DFT results

Within Stillinger-Weber (force field), ZnCd$_{3}$Te$_{4}$ (space group Pmm2, No. 25) is found to have a shear modulus (Hill average) of 20.08 GPa, a Young's modulus (Hill average) of 52.44 GPa, a Poisson's ratio (Hill average) of 0.306, a longitudinal speed of sound in a polycrystal of 3.509 km/s, a transverse speed of sound in a polycrystal of 1.855 km/s and an elastic Debye temperature of 193.5 K.